When Ag1 Cu1 La2 O2 S2 (P-4m2) is calculated with r²SCAN + spin-orbit coupling, the electrical conductivity per relaxation time σ/τ of the undoped material at 900 K is 6.2e-05 ×10¹⁸ per Ω m s.
We ran r²SCAN + spin-orbit coupling on NbO2I (Pnma) (remark: The undoped crystal's own electrons and holes change the coefficient by 10 μV/K or more up to 10¹⁸ per cm³ at 900 K, and the second set's often at heavier doping and lower temperature too. Those values hang on the gap, and on giving electrons and holes the same relaxation time. r2SCAN usually makes a gap too narrow. HSE06 gives these bands a gap of 1.67 eV) and found that its σaa/τ at zero doping and T = 900 K is 0.0014 ×10¹⁸ per Ω m s, its σcc/τ at zero doping and T = 600 K is 0.00035 ×10¹⁸ per Ω m s and its σcc/τ at zero doping and T = 900 K is 0.026 ×10¹⁸ per Ω m s.
We ran HSE06 + spin-orbit coupling on Sr2CaAsN (Imma) and found that its σaa/τ at zero doping and T = 600 K is 9.4e-05 ×10¹⁸ per Ω m s, its σaa/τ at zero doping and T = 900 K is 0.0058 ×10¹⁸ per Ω m s, its ratio of b-axis electrical conductivity to relaxation time at 600 K without doping is 3.5e-05 ×10¹⁸ per Ω m s, its ratio of b-axis electrical conductivity to relaxation time at 900 K without doping is 0.0025 ×10¹⁸ per Ω m s, its σcc/τ at zero doping and T = 600 K is 6.2e-05 ×10¹⁸ per Ω m s and its σcc/τ at zero doping and T = 900 K is 0.0042 ×10¹⁸ per Ω m s.
We ran r²SCAN + spin-orbit coupling on Ag2 Se3 Si1 (P21/c) (remark: The undoped crystal's own electrons and holes change the coefficient by 10 μV/K or more up to 10¹⁸ per cm³ at 900 K, and the second set's often at heavier doping and lower temperature too. Those values hang on the gap, and on giving electrons and holes the same relaxation time. r2SCAN usually makes a gap too narrow. HSE06 gives these bands a gap of 1.68 eV) and found that its σ/τ in the direction of maximum conductivity at zero doping and T = 600 K is 0.00013 ×10¹⁸ per Ω m s, its undoped electrical conductivity normalised by relaxation time τ (second principal axis, 600 K) is 0.00011 ×10¹⁸ per Ω m s and its smallest principal value of intrinsic σ/τ at 600 K is 0.00011 ×10¹⁸ per Ω m s.
When ordered Mg0.2Cd0.8Te (R3m) is calculated with r²SCAN + spin-orbit coupling, the σcc/τ at zero doping and T = 600 K is 2.7e-05 ×10¹⁸ per Ω m s and the σcc/τ at zero doping and T = 900 K is 0.0022 ×10¹⁸ per Ω m s.
We ran HSE06 + spin-orbit coupling on hexagonal GeSb4Te7 (P-3m1) and found that its σcc/τ at zero doping and T = 300 K is 0.0069 ×10¹⁸ per Ω m s, its σcc/τ at zero doping and T = 600 K is 0.10 ×10¹⁸ per Ω m s and its σcc/τ at zero doping and T = 900 K is 0.55 ×10¹⁸ per Ω m s.
When Se5 Te1 (C2) is calculated with HSE06 + spin-orbit coupling, the electrical conductivity per relaxation time σ/τ of the undoped material at 600 K is 3.5e-05 ×10¹⁸ per Ω m s.
When Nb2 O4 Sr1 (Pbcm) is calculated with r²SCAN + spin-orbit coupling, the electrical conductivity per relaxation time σ/τ of the undoped material at 600 K is 1.8e-05 ×10¹⁸ per Ω m s.
We ran HSE06 + spin-orbit coupling on Cu3 S3 Te1 V1 (R3m) and found that its electrical conductivity per relaxation time σ/τ of the undoped material at 900 K is 0.00076 ×10¹⁸ per Ω m s.
When PbBi4Te7 (P-3m1) is calculated with HSE06 + spin-orbit coupling, the σcc/τ at zero doping and T = 300 K is 0.054 ×10¹⁸ per Ω m s and the σcc/τ at zero doping and T = 600 K is 0.43 ×10¹⁸ per Ω m s.
When Ca1 Ge1 Zn1 (P63/mmc) is calculated with r²SCAN + spin-orbit coupling (remark: The undoped crystal's own electrons and holes change the coefficient by 10 μV/K or more up to 10²⁰ per cm³ at 300 K, up to 10²⁰ at 600 K and up to 10²⁰ at 900 K, and the second set's often at heavier doping and lower temperature too. Those values, of which some even have their sign reversed, hang on the overlap, and on giving electrons and holes the same relaxation time. r2SCAN can close a real gap. HSE06 gives these bands no gap), the σcc/τ at zero doping and T = 300 K is 18 ×10¹⁸ per Ω m s.
When Mo2 N7 Sr5 (P-1) is calculated with HSE06 + spin-orbit coupling, the electrical conductivity per relaxation time σ/τ of the undoped material at 900 K is 1.6e-05 ×10¹⁸ per Ω m s.
When Al5 P3 S3 (Pmm2) is calculated with r²SCAN + spin-orbit coupling, the electrical conductivity per relaxation time σ/τ of the undoped material at 900 K is 4.6e-05 ×10¹⁸ per Ω m s.
We ran HSE06 + spin-orbit coupling on SC16 GaAs (Pa-3) and found that its electrical conductivity per relaxation time σ/τ of the undoped material at 300 K is 0.41 ×10¹⁸ per Ω m s, its electrical conductivity per relaxation time σ/τ of the undoped material at 600 K is 1.0 ×10¹⁸ per Ω m s and its electrical conductivity per relaxation time σ/τ of the undoped material at 900 K is 1.9 ×10¹⁸ per Ω m s.
When BaAgVS4 (P21/m) is calculated with HSE06 + spin-orbit coupling, the σ/τ in the direction of maximum conductivity at zero doping and T = 900 K is 0.00014 ×10¹⁸ per Ω m s, the undoped electrical conductivity normalised by relaxation time τ (second principal axis, 900 K) is 0.00011 ×10¹⁸ per Ω m s and the smallest principal value of intrinsic σ/τ at 900 K is 8.2e-05 ×10¹⁸ per Ω m s.
When Sr6SbP3 (P21/m) is calculated with HSE06 + spin-orbit coupling, the electrical conductivity per relaxation time σ/τ of the undoped material at 600 K is 2.8e-05 ×10¹⁸ per Ω m s.